First-principles data

r2SCAN+rVV10 gives one Re atom on free-standing graphene with a six-atom hole (one ring) whose 6 rim atoms are replaced by O (remark: this method missed its lab check) an energy relative to bulk Re at the transition state for passing through of 8.01 eV and a ΔETS for passing through the sheet (ref. adatom on pristine sheet) of 0.21 eV.